Calculated properties

r2SCAN meta-GGA run on orthorhombic NbCa2O3N (space group #36) finished: E_f = -2.74 eV/atom
r2SCAN meta-GGA run on Sc3PdAuIn3 (space group P-6) finished: plasma frequency = 4.03 eV, root-mean-square Fermi velocity = 4.74 ×10⁵ m/s, electrical resistivity times electron MFP = 15.3 ×10⁻¹⁶ Ω m², minimum plasma frequency = 3.02 eV, maximum plasma frequency = 5.51 eV, ρλ product along the best axis = 8.78 ×10⁻¹⁶ Ω m²
HSE06 hybrid DFT run on monoclinic BaAgC2O6 (space group #15) finished: maximum magnitude of the atomic-sphere moment μ(Ag) = 0.47 μB, maximum magnitude of the atomic-sphere moment μ(O) = 0.12 μB
r2SCAN meta-GGA run on orthorhombic AuCa2Ge2Si (space group #69) finished: E_f = -0.67 eV/atom
r2SCAN meta-GGA run on HfPdZnAl (space group F-43m) finished: N_5d(E_F) of Hf in states/(eV·Hf atom) = 0.54, N_4d(E_F) of Pd in states/(eV·Pd atom) = 0.16, N_3d(E_F) of Zn in states/(eV·Zn atom) = 0.009, N_3p(E_F) of Al in states/(eV·Al atom) = 0.20
r2SCAN meta-GGA run on monoclinic BaN6 (space group #11) finished: C46 = 0.8 GPa
r2SCAN meta-GGA run on tetragonal HfBaN2 (space group #122) finished: shortest Hf–N bond length = 2.05 Å, shortest Ba–N bond length = 2.76 Å
r2SCAN meta-GGA run on tetragonal ZnPd12Hf3 (space group #123) finished: bulk modulus K = 184 GPa
r2SCAN meta-GGA run on MgAg2ZnGa2 (space group P21/m) finished: real relative permittivity (n² − k²) at 633 nm = -14, absorptive part ε_2 of the complex permittivity for 633 nm light = 29
r2SCAN+rVV10 run on tetragonal MgYSb (space group #139) finished: shear modulus G = 39.6 GPa, modulus of elasticity = 99.3 GPa, Poisson's ratio = 0.25, volumetric mass density = 5.25 g/cm3, bulk modulus = 67.2 GPa, universal anisotropy index A^U = 0.77
r2SCAN meta-GGA run on monoclinic AlNaF4 (space group #14) finished: shortest Al–F bond length = 1.75 Å, shortest Na–F bond length = 2.21 Å
r2SCAN shifted to the HSE06 gap run on delafossite AlCuO2 (space group #166) finished: energy at which direct absorption first reaches 1 per micrometre = 3.98 eV, calculated E_onset − E_g = 0.49 eV, energy at which direct absorption first reaches 10 per micrometre = 4.00 eV, direct optical absorption coefficient α at λ = 589 nm = 0.00 per μm, ideal solar cell efficiency for a 0.5 μm thick absorber with direct absorption only = 0.0 %
r2SCAN meta-GGA run on Cu2Au7 (space group P-31m) finished: C11 = 185 GPa, C12 = 138 GPa, C13 = 131 GPa, C33 = 204 GPa, C44 = 27.9 GPa, C15 = 12.1 GPa
r2SCAN meta-GGA run on monoclinic Sn2NiCo (space group #10) (remark: metallic, and in good metals electrons carry most of the heat) finished: ratio of bulk modulus to shear modulus = 1.90, longitudinal acoustic velocity = 4.78 km s⁻¹, transverse acoustic velocity = 2.66 km s⁻¹, average sound velocity = 2.96 km s⁻¹, Debye temperature = 343 K, minimum lattice thermal conductivity = 0.85 W/(m·K)
r2SCAN+rVV10 run on monoclinic MnS2 (space group #12) finished: density-of-states mass m_d* for holes = 1.0 mₑ, valence band effective density of states N_v at 300 K = 2.5e+19 cm⁻³, energy separation to the next valence band of the same spin = 0.02 eV
r2SCAN meta-GGA run on monoclinic ordered RhGe0.25Si0.75 (space group #6) finished: C11 = 413 GPa, C12 = 129 GPa, C13 = 148 GPa, C22 = 217 GPa, C23 = 172 GPa, C33 = 351 GPa